First-principles data

formula; case; method; bond distance of the new Mo-Ge bond in the product state [Å]; bond distance of the new Cl-Ge bond in the product state [Å]
bare p(2×2) reconstruction of Ge(100), dimers buckled; reaction MoO2Cl2 → MoO2Cl* + Cl* (dissociative adsorption), slab model with a 1.28 nm² lateral cell; r2SCAN+rVV10; 2.55; 2.18